Calculated properties

Within B3LYP-D4/C-PCM, the third transition state of the Ge-Si bond rupture mechanism in the wet etching of SiGe by aqueous NH₂O⁻ (cluster model Ge(SiH₃)(OH)₂-SiH₃) (3 further explicit waters, etchant at 1 mol/L, associative path; at this point: H transfer) is found to have a Ge-Si distance (bond to the leaving group) of 4.096 Å and a magnitude of the imaginary frequency of 1106 cm-1.

GeH(SiH₃)F-SiH₃(aq) (before reaction begins at the bond denoted by the dash) was studied in B3LYP-D4/C-PCM, where its Ge-Si distance (bond to the leaving group) equals 2.400 Å.

the third transition state in the aqueous oxidation of the Ge-Si bond of Ge(SiH3)2(OH)-SiH3 (a cluster model of SiGe) by HO2⁻ (3 further explicit waters, etchant at 1 mol/L, multistep oxidation; at this point: Ge-O forms and O-O breaks) was studied in B3LYP-D4/C-PCM, where its Ge-Si distance (bond to the leaving group) equals 5.255 Å, its magnitude of the imaginary frequency equals 424 cm-1, its Ge-O distance (forming bond) equals 2.809 Å and its angle between the forming bond and the bond to the leaving group equals 13 degrees.

Within B3LYP-D4/C-PCM, the second intermediate in the aqueous oxidation of the Ge-Si bond of Ge(SiH3)(OH)2-SiH3 (a cluster model of SiGe) by H2O2 with HF (3 further explicit waters, etchant at 1 mol/L, its parts already together, multistep oxidation; at this point: with the bond whole) is found to have a Ge-Si distance (bond to the leaving group) of 2.422 Å.

the third transition state in the aqueous oxidation of the Ge-Si bond of GeHF2-SiH3 (a cluster model of SiGe) by HO2⁻ (3 further explicit waters, etchant at 1 mol/L, multistep oxidation; at this point: Ge-O forms and O-O breaks) was studied in B3LYP-D4/C-PCM, where its Ge-Si distance (bond to the leaving group) equals 4.563 Å, its magnitude of the imaginary frequency equals 428 cm-1, its Ge-O distance (forming bond) equals 2.572 Å and its angle between the forming bond and the bond to the leaving group equals 27 degrees.

intermediate IM2 in the Ge-Si bond-breaking reaction of HF₂⁻(aq) with the SiGe model cluster GeH(SiH₃)F-SiH₃ (3 further explicit waters, etchant at 1 mol/L, associative path; at this point: with the bond broken and a new group on the center) was studied in B3LYP-D4/C-PCM, where its Ge-Si distance (bond to the leaving group) equals 3.736 Å.

Within B3LYP-D4/C-PCM, aqueous GeH(SiH3)2-SiH3 (before any attack on the bond shown by the dash) is found to have a Ge-Si distance (bond to the leaving group) of 2.391 Å.

Within B3LYP-D4/C-PCM, the second transition state in the aqueous oxidation of the Ge-Si bond of GeH(SiH3)(OH)-SiH3 (a cluster model of SiGe) by HO2⁻ (3 further explicit waters, etchant at 1 mol/L, multistep oxidation; at this point: Ge-O forms, Ge-Si breaks and O-O breaks) is found to have a Ge-Si distance (bond to the leaving group) of 2.788 Å, a magnitude of the imaginary frequency of 402 cm-1, a Ge-O distance (forming bond) of 2.584 Å and an angle between the forming bond and the bond to the leaving group of 37 degrees.

Within B3LYP-D4/C-PCM, the second transition state for Ge–Si bond breaking in SiGe etching by liquid water (cluster model GeH₂(OH)-SiH₃) (3 further explicit waters, in pure water, direct path with no adduct; at this point: 2 H transfers) is found to have a Ge-Si distance (bond to the leaving group) of 4.269 Å and a magnitude of the imaginary frequency of 819 cm-1.

Within B3LYP-D4/C-PCM, the second transition state for cleavage of the Ge–Si bond in the SiGe cluster model GeF₃-SiH₃ by HF₂⁻ in water (3 further explicit waters, etchant at 1 mol/L, associative path; at this point: Ge-F forms and H transfer) is found to have a Ge-Si distance (bond to the leaving group) of 2.386 Å, a magnitude of the imaginary frequency of 141 cm-1, a Ge-F distance (forming bond) of 2.448 Å and an angle between the forming bond and the bond to the leaving group of 74 degrees.

Within B3LYP-D4/C-PCM, the transition state in the aqueous oxidation of the Ge-Si bond of Ge(SiH3)(OH)2-SiH3 (a cluster model of SiGe) by H2O2 (no further explicit waters, etchant at 1 mol/L, one-step oxidation; at this point: Ge-O forms, Si-O forms, Ge-Si breaks, O-O breaks and H transfer) is found to have a Ge-Si distance (bond to the leaving group) of 2.581 Å, a magnitude of the imaginary frequency of 563 cm-1, a Ge-O distance (forming bond) of 2.653 Å and an angle between the forming bond and the bond to the leaving group of 44 degrees.

the third transition state in the aqueous cleavage of the Ge-Si bond of GeHF2-SiH3 (a cluster model of SiGe) by F⁻ (3 further explicit waters, etchant at 1 mol/L, associative path; at this point: Ge-Si breaks) was studied in B3LYP-D4/C-PCM, where its Ge-Si distance (bond to the leaving group) equals 3.453 Å and its magnitude of the imaginary frequency equals 109 cm-1.

the second transition state in the aqueous oxidation of the Ge-Si bond of Ge(SiH3)(OH)2-SiH3 (a cluster model of SiGe) by ClO⁻ (3 further explicit waters, etchant at 1 mol/L, multistep oxidation; at this point: Ge-O forms, Ge-Si breaks and O-Cl breaks) was studied in B3LYP-D4/C-PCM, where its Ge-Si distance (bond to the leaving group) equals 2.518 Å, its magnitude of the imaginary frequency equals 240 cm-1, its Ge-O distance (forming bond) equals 2.648 Å and its angle between the forming bond and the bond to the leaving group equals 42 degrees.

Within B3LYP-D4/C-PCM, the third transition state in the aqueous oxidation of the Ge-Si bond of Ge(OH)2F-SiH3 (a cluster model of SiGe) by HO2⁻ (3 further explicit waters, etchant at 1 mol/L, multistep oxidation; at this point: Ge-Si breaks) is found to have a Ge-Si distance (bond to the leaving group) of 2.587 Å and a magnitude of the imaginary frequency of 112 cm-1.

the intermediate species in Ge–Si bond rupture via HF attack on GeH(SiH₃)(OH)-SiH₃ (a molecular model of SiGe) in aqueous medium (3 further explicit waters, etchant at 1 mol/L, associative path; at this point: adduct) was studied in B3LYP-D4/C-PCM, where its Ge-Si distance (bond to the leaving group) equals 2.394 Å, its Ge-F distance (new bond) equals 1.898 Å and its angle between the new bond and the bond to the leaving group equals 99 degrees.

the first transition state in the aqueous cleavage of the Ge-Si bond of Ge(OSiH3)2(SiH3)-SiH3 (a cluster model of SiGe under its native oxide) by water (3 further explicit waters, in pure water, direct path with no adduct; at this point: Ge-O forms, Ge-Si breaks and H transfer) was studied in B3LYP-D4/C-PCM, where its Ge-Si distance (bond to the leaving group) equals 3.575 Å, its magnitude of the imaginary frequency equals 41 cm-1, its Ge-O distance (forming bond) equals 1.818 Å and its angle between the forming bond and the bond to the leaving group equals 68 degrees.